amorphous In-Ga-Zn-O (In:Ga:Zn = 1:3:2), O atom (neighbours Ga at 1.93 Å (which has 4 O), Ga at 1.96 Å (3 O), Ga at 2.01 Å (4 O), In at 2.41 Å (5 O); 2.36 Å from the defect) at an O vacancy (charge 0; the missing O was bonded to 3 Ga; nearest metals Ga at 1.4 Å, Ga at 1.7 Å, Ga at 2.1 Å, Ga at 3.5 Å and Ga at 3.5 Å) | HSE06 ΔSCF on r²SCAN geometries (remark: not checked against measurements; a learned potential made the glass) | O 1s BE shift vs. mean O BE of the defect-free film 0.86 eV
the reaction SiHF2* → SiHF* + F* on Ru(0001) | r²SCAN+rVV10//rev-vdW-DF2 (remark: not checked against measurements; a bond is so stretched that an adsorbate may be little more than its pieces) | reaction energy E_rxn, non-interacting separate adsorbates 0.83 eV
bare (111) face of iridium, MoO2Cl2 adsorbed, 10 Pa gas pressure, 1.02 nm² cell | transition-state theory on optB88-vdW//r²SCAN+rVV10 (remark: not checked against measurements; the adsorbed molecule has a nearly broken bond) | lg θeq for molecular adsorption at 250 °C, with no reactions considered 0.0
a-Ga-Zn-O (cation ratio Ga:Zn = 1:1), O atom (bonded to 1 Ga and 2 Zn; 3.17 Å from the defect) at an O vacancy (charge 0; the missing O was bonded to 1 Ga and 2 Zn; nearest metals Ga at 1.4 Å, Zn at 1.6 Å, Zn at 2.2 Å, Ga at 3.1 Å and Ga at 3.5 Å) | r²SCAN (remark: not checked against measurements; a learned potential made the glass; with the core hole its sign may differ) | initial-state contribution to the O 1s binding energy shift from the average over O atoms in the defect-free film -0.55 eV | initial-state contribution to the O 1s binding energy shift, referenced to the same atom with no defect present -0.20 eV
•Ga≡N3 defect near the interface of SiO2 on polar-face Al0.25Ga0.75N, in Al0.25Ga0.75N, 0.6 Å from the metal-polar Al0.25Ga0.75N(0001)/SiO2 interface (no. 1) | TASK (remark: one site in one model; the same calculation in HSE06 failed its lab check on Si and SiC) | disproportionation energy U_eff for 2 D^q → D^(q+1) + D^(q−1), q = 0 1.10 eV
hydrolysis of Si(GeH3)(OH)2–GeH3 (a cluster mimicking SiGe) at the Si–Ge bond promoted by HF(aq), reactants plus 3 explicit H2O, etchant conc. 1 M, direct non-adduct route | LC-ωPBE-D3(BJ)/SMD//B3LYP-D4 (remark: this method missed its lab check; the change with temperature is unreliable; ωB97M-V's barriers for Ge and SiGe are far above those from measured etch rates) | log₁₀(k_TST/s⁻¹) per bond (80 °C, [etchant] = 1 M) -3.7
bare C54-TiSi2(001), reaction AcOH → OAc* + H* (by O-H scission, with further changes of bonds; AcOH = acetic acid), 1.57 nm² cell | r²SCAN+rVV10 (remark: not checked against measurements; other bonds change too; the slab has a lower form) | E(adsorbed products) − E(separated reactants) -2.71 eV
HI* + O* → OH* + I* on the silicon-terminated (10-12) surface of TaSi2 | harmonic transition-state theory on rev-vdW-DF2 (remark: this method missed its lab check on barriers; the surface itself rearranges) | log₁₀(k1/s⁻¹), forward step, per site with θ = 1 for each adsorbed reactant, T = 200 °C 11.9 | log₁₀(k1/s⁻¹), forward step, per site with θ = 1 for each adsorbed reactant, T = 300 °C 12.0 | log₁₀(k1/s⁻¹), forward step, per site with θ = 1 for each adsorbed reactant, T = 400 °C 12.0 | log10 of the reverse rate coefficient in s⁻¹ per surface site at 300 °C, for unit coverages of the reacting species 5.8
an adatom of H on free-standing monolayer WS2 (2H) under 2% biaxial tension | r²SCAN+rVV10 (remark: not checked against measurements) | neutral-state formation energy with gaseous H2 as the reference phase 1.82 eV
amorphous Si3N4 bearing 4.3 NH2 groups and 4.3 NH groups per square nanometer, F atom (in C4F5; bonded to C; F-C 1.37 Å; one of 3 alike) of reacted hexafluorobutadiene (split into C4F5 (on N) and F (on Si)), areal coverage of 0.86 per square nanometer | r²SCAN on r²SCAN+rVV10 geometries (remark: one small patch, and a learned potential made the glass; the surface is metastable, as it has a lower form; other products may be lower) | atoms-in-molecules (AIM) charge on F in the ground state -0.65 e | CLS_max − CLS_min for F 1s over like atoms (initial state) 0.76 eV
m-ZrO2, substitutional Ge on the Zr site (Ge_Zr), chemical potentials referenced to the elemental phases | r²SCAN with HSE06 band edges (remark: not checked against measurements) | midgap formation energy 7.09 eV | ground-state defect charge for EF − EV = Eg/2 0.00 e
amorphous SiO2 with 4.1 OH per nm², reaction O-H* + AlMe2(OiPr) → O-AlMe(OiPr)* + CH4 (AlMe2(OiPr) = isopropoxodimethylaluminium) at a full inhibitor layer of (dimethylamino)trimethylsilane (bound by SiMe3(NMe2) + H* → SiC3H9* + C2H7N; 2.8 per nm²), 1.45 nm² cell, gas at 10 Pa | transition-state theory on HSE06-D3(BJ)//r²SCAN+rVV10 (remark: not checked against measurements; one patch of a glass that a learned potential made; the slab has a lower form; with estimated vibrations) | common logarithm of the net per-site reaction rate in s⁻¹ at 150 °C, competition from other reactions ignored -8.5 | common logarithm of the net per-site reaction rate in s⁻¹ at 250 °C, competition from other reactions ignored -7.7 | common logarithm of the net per-site reaction rate in s⁻¹ at 350 °C, competition from other reactions ignored -7.1